r²SCAN+U, at the ground state's structure gives LiSrAlF6 [P-31c] an estimated energy gap from the Eu²⁺ 5d level to the bottom of the conduction band of 0.46 eV.

DD-r²SCANH gives tripotassium vanadate [Pnma, No. 62] a difference between the lowest direct and fundamental band gaps (E_dir − Eg) in DD-r2SCANH of 0.00 eV.

DFT-r2SCAN gives ScInSi [Cmcm] a V/N of 20.2 Å³ per atom.

Our DFT code (PBEsol) gives MoSe2: monolayer MoSe2 with 1 Mo, 1 Ti and 1 H added, structure b09f53 a ΔE vs. initial structure of -1.58 eV.

DFT-r2SCAN predicts that the (112) surface of SrGa4 [I4/mmm] has a surface energy γ of 0.68 J m⁻².

RPBE predicts that Pt/Ir/Pd(111) under −1.3% strain has a minimum site-exchange energy with the second layer of 0.30 eV and a dissolution potential U_diss of 1.34 V.

DFT-r2SCAN predicts that the (100) surface of Hf5NiSb2 [I4/mcm] has a surface energy γ of 1.29 J m⁻².

r²SCAN+rVV10 predicts that a (100)-oriented surface of gallium antimonate [Cmmm, No. 65] has a VBM depth below vacuum of 8.12 eV.

DFT-r2SCAN predicts that ThAl2Si2 [P-3m1, No. 164] has a theoretical density of 5.42 g/cm3, a formation energy ΔEcp relative to the most competing phases of 35 meV/atom, a cohesion energy of 4.84 eV atom⁻¹ and a density of states at the Fermi level of 0.47 per eV per atom.

r²SCAN+rVV10 predicts that KPtH [I4/mmm, No. 139] has a total magnetic moment per atom of 0.00 μB per atom.

r²SCAN+rVV10 gives a (010)-oriented surface of tantalum oxydichloride [P2/m, No. 10] (atoms: as cut) a semilocal ionisation potential IP = E_vac − EV of 7.05 eV and an electron affinity (semilocal DFT) of 5.97 eV.

DFT-HSE06 predicts that Cu2As4S3Cl2 [P21/m, No. 11] has a theoretical energy band gap of 2.60 eV.

r²SCAN+rVV10 predicts that Na2SnO3 [C2/m] has an E_form of -1.98 eV atom⁻¹. In experiments on Na2SnO3 (phase not stated), the formation enthalpy is -276 kcal/mol (298 K).

r²SCAN+rVV10 predicts that TiNiBi [F-43m, No. 216] has a V/N of 18.4 Å³ per atom.

DFT-PBE gives Th3CN2 [Immm] an E_form of -1.14 eV atom⁻¹.

DFT-r2SCAN gives Ni2Ga2Ge [P-3m1] a theoretical density of 8.00 g/cm3, a formation energy ΔEcp relative to the most competing phases of 52 meV/atom, a cohesion energy of 4.06 eV atom⁻¹ and a density of states at the Fermi level of 0.28 per eV per atom.

r²SCAN+rVV10 gives geikielite (magnesium metatitanate) [R-3, No. 148] a mh* along the heaviest direction of 4.84 m_e, a splitting between the top two valence bands at the VBM of 0.28 eV, a minimum energy separation to the next conduction band for states near the CBM of 0.02 eV and a smallest separation ΔE_min to the next band for near-edge hole states of 0.00 eV.

DD-r²SCANH predicts that orthorhombic MgSiN2 [Pna21] has a difference between the lowest direct and fundamental band gaps (E_dir − Eg) in DD-r2SCANH of 0.45 eV.

DFT-r2SCAN predicts that KSi(CN2)N [Pca21, No. 29] has a total magnetic moment per atom of 0.00 μB per atom.

VASP (mBJ) predicts that 1.4 µm of Al2GaInP4, doped to 3e16 cm⁻³ has a breakdown voltage of 75.0 V and a threshold energy for electron-initiated impact ionization of 3.41 eV.

DFT-r2SCAN gives NiRhBi6 [C2/m, No. 12] a total magnetic moment per atom of 0.00 μB per atom.

r²SCAN+rVV10 gives Pd2In2O7 pyrochlore a total magnetic moment per atom of 0.00 μB per atom.

HSE (32% exact exchange) with Kumagai-Oba charge correction gives S in Al39Ga9N48 at −2% strain a depth of the (+1/−1) charge-state transition level of 0.309 eV and an effective Hubbard U of the defect of 0.218 eV.

PBEsol, harmonic predicts that scandium oxide fluoride [Fddd, No. 70] has a softest optical mode frequency at q = 0 in GGA-PBEsol (negative if unstable) of -58 1/cm, a GGA-PBEsol frequency of the top Gamma-point phonon excluding the LO shift of 635 1/cm, a lowest phonon frequency at cell-doubling q-points (PBEsol, negative if imaginary) of 43 1/cm, a largest imaginary phonon frequency from PBEsol (shown as negative, 0 if none) of -58 1/cm and a maximum lattice vibrational frequency at the PBEsol level of 698 1/cm.

r²SCAN+rVV10 predicts that a (001)-oriented surface of Cs2YbI2Cl2 [I4/mmm, No. 139] has a surface energy γ of 0.13 J m⁻².

r²SCAN+rVV10 predicts that a (0001)-oriented surface of CsLa3Sb2Te2 [P63/mmc, No. 194] (different surface termination) (remark: may be polar) has a surface energy γ of 0.84 J m⁻².

HSE06 with charged-cell correction gives MoS2 (dopant: Nb, doping density: 10^20.7/cm³, growth: 1100 °C at anion share 0.7) an acceptor ionisation energy of 0.167 eV.

DFT-r2SCAN predicts that a (001)-oriented surface of ZrAlSi [I41/amd, No. 141] has a surface energy γ of 1.23 J m⁻².

DFT-r2SCAN predicts that a (201)-oriented surface of IrPS [P213, No. 198] has a surface energy γ of 2.03 J m⁻².

DFT-r2SCAN gives LuNiSi3 [I4mm, No. 107] a V/N of 15.2 Å³ per atom.

RPBE predicts that a (010)-oriented surface of ZrBi [Cmcm, No. 63] has a RPBE adsorption energy of H of -0.77 eV.

r²SCAN+rVV10 gives SrBiSbO6 [P312, No. 149] a theoretical density of 6.30 g/cm3, a formation energy ΔEcp relative to the most competing phases of 27 meV/atom and a cohesion energy of 4.55 eV atom⁻¹.